Calculated properties

1. Tl2YLaS4 in No. 10, biaxial ε∥ = +1.6%, (001) plane: DSH computed minimum direct band gap 2.942 eV
2. SrLa2S2F4 in I4/mmm: rMGGAC computed minimum direct band gap 2.451 eV
3. B4PAsSb2 in No. 121, biaxial ε∥ = +3%, (001) plane: HSE12 computed minimum direct band gap 1.339 eV
4. SnCdAg2S4 in No. 121, constrained to the Ag2ZnSnS4 lattice: HSE computed minimum direct band gap 1.482 eV
5. CsCu2BiCl6 in R-3, -3% uniaxial strain along [0001], other dimensions held: DFT-LDA computed minimum direct band gap 1.992 eV
6. RbSnAs in R3m: WC computed minimum direct band gap 0.352 eV
7. BSbO4 in No. 216: HSE computed minimum direct band gap 4.250 eV
8. Sr4TeSe3 in R-3m: r²SCAN computed minimum direct band gap 2.752 eV
9. RhLiRb2Br6 in No. 164, uniaxial [11-20] strain of +1%: SCAN computed minimum direct band gap 1.967 eV
10. Ti3N4 in No. 12: HSE computed minimum direct band gap 1.247 eV
11. CsCl2 in I4/mmm, -1% uniaxial strain along [100]: HSE computed minimum direct band gap 3.364 eV
12. ScSr2O3H in No. 107, constrained to the Sr2AlO3H lattice: r2SCAN+D3(BJ) computed minimum direct band gap 4.702 eV